First-principles data

SevenNet-l3i5 (machine-learned potential) run on HfIrCo4 [F-43m] finished: minimum optical phonon frequency ω_min at the Γ point (imaginary modes negative) = 74.31 1/cm